Computed values

According to r2SCAN+rVV10, RbTlSe3 in Cmc2_1, no. 36 has a volume of 31.0 Å³ per atom.

According to DFT (r2SCAN), Cu3AlTe4 in P-43m, no. 215 has a reflectance (450 nm) of 20 %, a reflectance (550 nm) of 12 %, a reflectance (633 nm) of 4 % and a reflectance (650 nm) of 4 %.

At the DFT (r2SCAN) level, Ba2PtZrO6 in Fm-3m, no. 225 shows a formation energy of -2.69 eV per atom.

At the DFT (r2SCAN) level, Th2CuC2 in I4/mmm shows a wavelength (dip in reflectance) of 390 nm and a reflectance (dip in reflectance) of 35 %.

According to DFT (r2SCAN), Sr6Bi2Al12O27 in R3, no. 146 has an energy above hull of 0.0 meV/atom, a cohesive energy of 6.00 eV/atom, a density of 4.33 g/cm³ and a formation energy with spin-orbit coupling of -3.109 eV/atom.

According to DFT (r2SCAN), La3NiIn in C2/m, no. 12 has an interband ε2 (0.5 eV) of 77, an interband ε2 (0.75 eV) of 48, an interband ε2 (1 eV) of 36, an interband ε2 (1.25 eV) of 32, an interband ε2 (1.5 eV) of 27 and an interband ε2 (2 eV) of 22.

At the hybrid DFT (HSE06) level, C7H5BrO2 in P2_1/c, no. 14 shows a computed band gap of 3.20 eV.

At the DFT (r2SCAN) level, Li4CdSn2S7 in Cc, no. 9 shows a formation energy of -1.03 eV per atom.

According to DFT (r2SCAN), Cs2ScU3O12 in R-3m, no. 166 has a states at the Fermi level per eV per atom of its element (Sc 3d) of 0.036, a states at the Fermi level per eV per atom of its element (U 6d) of 0.009, a states at the Fermi level per eV per atom of its element (U 5f) of 0.27 and a states at the Fermi level per eV per atom of its element (O 2p) of 0.51.

According to r2SCAN+rVV10, orthorhombic GeS in Pnma, no. 62 has a quadrupole coupling size (S) of 10.6 MHz and a highest NQR line (S) of 5.29 MHz.

At the hybrid DFT (HSE06) level, SrRhP in P2_1/c, no. 14 shows a computed band gap of 0.00 eV.

According to DFT (r2SCAN), Cu6Ga2Al in C2/m, no. 12 has an interband ε2 (3 eV) of 10 and an interband ε2 (5 eV) of 7.8.